Calculated properties

When a Zn atom (bonded to 5 O; 3.57 Å from the defect) at an O vacancy (charge 0; the missing O was bonded to 1 In and 3 Zn; nearest metals Zn at 1.6 Å, Zn at 2.1 Å, Zn at 2.3 Å, In at 2.6 Å and Zn at 3.3 Å) in In-Zn-O in the amorphous phase (In:Zn at. ratio 1:5) is calculated with r2SCAN (remark: not checked against measurements; a learned potential made the glass; with the core hole its sign may differ), the initial-state chemical shift of the Zn 1s binding energy from its mean in the defect-free film is 0.04 eV and the initial-state zinc 1s core-electron binding energy minus that of the same atom without the defect is 0.14 eV.